Calculated properties

compound, symmetry, theory, result
Cd7InP16, P1, r2SCANh, computed SOC-corrected band gap 1.06 eV; density 4.13 g/cm3; energy above the convex hull of competing phases 46 meV atom⁻¹
K2Mo3Se4, Pm-3m, r2SCAN, E_f -0.83 eV per atom
(001)-oriented Tl2CuVTe4 surface, Fddd, r2SCAN+rVV10, surface energy per unit area 0.18 J m-2
LuNiAl4, Cmcm, r2SCAN, E_f -0.55 eV per atom
HfSnS4, P2/c, HSE06+D3, computed band gap 1.31 eV
Na14Cd3Sb4O20, P1, r2SCAN, net spin moment 0.00 μB/atom
Y2BiO2, P-3m1, r2SCAN, E_f -2.83 eV per atom
Ba2O(O2), P4/nmm, HSE06, computed minimum direct energy gap 3.20 eV; computed SOC-corrected band gap 2.83 eV
Ba2PdS2F2, Cmcm, r2SCAN+rVV10, net spin moment 0.00 μB/atom
(101)-oriented La3CAs surface, Pnma, r2SCAN, surface energy per unit area 0.74 J m-2
CuAlSi2P4, I-4, r2SCAN+rVV10, G 62 GPa; modulus of elasticity 156 GPa
Ge(SeO4)2, P-3, G0W0 with spin-orbit coupling, computed band gap 5.21 eV
Y2NS, R-3m, r2SCAN, density 5.24 g/cm3; energy above the convex hull of competing phases 9 meV atom⁻¹; cohesive energy per atom 6.10 eV per atom; DOS at the Fermi level 0.31 per eV per atom
(0001)-oriented Bi4GeTe4 surface, P-3m1, r2SCAN+D4, work function Φ 3.96 eV
CsMoS2, P-43m, r2SCAN, E_f -0.91 eV per atom
Gd2MgThO6, Cmc21, r2SCAN, net spin moment 0.00 μB/atom